the reaction CNH2* → NH2* + C* on Si-terminated CoSi2(111) / harmonic transition-state theory on r2SCAN+rVV10//rev-vdW-DF2 (remark: the same calculation in rev-vdW-DF2 missed its lab check on barriers; the surface itself rearranges) / log10 of the reverse rate constant in s⁻¹ at 300 °C, per site at unit coverages 1.0
formation of Mo(NH2)I3* and I* from Mo(NH2)I4* on the Mo/N-terminated β-Mo2N(001) slab / harmonic transition-state theory on optB88-vdW//rev-vdW-DF2 (remark: the same calculation in rev-vdW-DF2 missed its lab check on barriers; the program warned about an electronic state; close to its periodic image, so may depend on the cell's size; no saddle, as the path falls straight to the products) / log10 of the reverse rate constant in s⁻¹ at 300 °C, per site at unit coverages 1.2
breakdown of CCCCC already adsorbed on Al/Co-terminated CoAl(110) into CCC* and C2* / harmonic transition-state theory on optB88-vdW//rev-vdW-DF2 (remark: the same calculation in rev-vdW-DF2 missed its lab check on barriers; the program warned about an electronic state) / log10 of the reverse rate constant in s⁻¹ at 300 °C, per site at unit coverages 1.0
reaction Mo((CH3)3CN)2(C2H5)Cl* + H* → Mo((CH3)3CN)2Cl* + C2H6* on Mo(110) / harmonic transition-state theory on RPBE//rev-vdW-DF2 (remark: the barrier may be far too high, as the path may not begin at the reactant's lowest pose) / log10 of the reverse rate constant in s⁻¹ at 300 °C, per site at unit coverages -1.6
the reaction TiCl4* + SiCl3* → TiCl3* + SiCl4* on Si-terminated C49-TiSi2(021) (axes a < c < b) / harmonic transition-state theory on r2SCAN+rVV10//rev-vdW-DF2 (remark: the same calculation in rev-vdW-DF2 missed its lab check on barriers; the surface itself rearranges; the path may rise further; only an estimate, as no saddle converged; further bonds break past the saddle) / log10 of the reverse rate constant in s⁻¹ at 300 °C, per site at unit coverages 11.1
TiF4* + AlCl3* ⟶ AlCl3F* + TiF3* step at the Al-terminated γ-TiAl (110) slab / harmonic transition-state theory on RPBE//rev-vdW-DF2 (remark: may include the slab's own magnetism) / log10 of the reverse rate constant in s⁻¹ at 300 °C, per site at unit coverages 11.4
CH3N(CH3)CHO* → CH3N(CH3)CO* + H* on Cu(111) / harmonic transition-state theory on RPBE//rev-vdW-DF2 / log10 of the reverse rate constant in s⁻¹ at 300 °C, per site at unit coverages 6.9 / log10 of the fraction of gas-phase collisions with the surface that lead to reaction at 300 °C -15.8
AlH(CH3)2* + TaCl5* → AlH(CH3)2Cl* + TaCl4* on Al3Ta(110) (Al termination) / harmonic transition-state theory on RPBE//rev-vdW-DF2 (remark: the program warned about an electronic state) / log10 of the reverse rate constant in s⁻¹ at 300 °C, per site at unit coverages -3.1
the reaction CCHC* → CHC* + C* on Ru(0001) precovered with 3.9 CN per nm², 1.02 nm² cell / harmonic transition-state theory on optB88-vdW//rev-vdW-DF2 (remark: the same calculation in rev-vdW-DF2 missed its lab check on clean surfaces' barriers) / log10 of the reverse rate constant in s⁻¹ at 300 °C, per site at unit coverages 5.8
Ti(CH3NCH2)* dissociation to Ti* + CH3NCH2* over Si/Ti-terminated Ti5Si3(0001) / harmonic transition-state theory on RPBE//rev-vdW-DF2 (remark: its magnetic state may differ from rev-vdW-DF2's; the program warned about an electronic state) / log10 of the reverse rate constant in s⁻¹ at 300 °C, per site at unit coverages 10.8
the reaction Ni(CO)4* → Ni(CO)3* + CO* on Ni/Si-terminated NiSi(111) precovered with 5.2 Si per nm², 1.16 nm² cell / harmonic transition-state theory on RPBE//rev-vdW-DF2 (remark: the barrier may be far too high, as the top wasn't joined to the reactant; no saddle, as the path falls straight to the products) / log10 of the reverse rate constant in s⁻¹ at 300 °C, per site at unit coverages -3.5 / log10 of the fraction of gas-phase collisions with the surface that lead to reaction at 300 °C -19.0
the reaction Ti(N(CH3)2)2* → Ti(N(CH3)2)* + N(CH3)2* on Al-terminated Al3Ti(110) / harmonic transition-state theory on RPBE//rev-vdW-DF2 (remark: the program warned about an electronic state) / log10 of the reverse rate constant in s⁻¹ at 300 °C, per site at unit coverages 9.0